{"formula": "MoIr", "sg": "Pnma", "case": "-2% uniaxial strain along [001]", "xc": "PET-OMAD-S (machine-learned potential)", "energy relative to the unstrained structure [meV per atom]": 6.972, "σ (uniaxial, tension positive) [GPa]": -8.345}
{"formula": "InAl3BP5", "sg": "R3m", "xc": "PET-MAD-S 1.6 (machine-learned potential)", "C44 [GPa]": 41.92, "Poisson's ratio from the Hill-averaged bulk and shear moduli": 0.268, "HV (empirical estimate) [GPa]": 7.006, "longitudinal sound speed in the polycrystalline material [km s⁻¹]": 6.944, "transverse elastic wave velocity in the polycrystal [km s⁻¹]": 3.909, "θD from the mean sound velocity [K]": 478.9}
{"formula": "stannite Cu2ZnSiTe4", "sg": "I-42m", "xc": "SevenNet-0 (machine-learned potential)", "average volume per atom [Å^3/atom]": 27.3}
{"formula": "L21 Co2FeAl", "case": "+1.6% isotropic strain within the (110) plane", "xc": "PBEsol", "average volume per atom [Å^3/atom]": 11.4}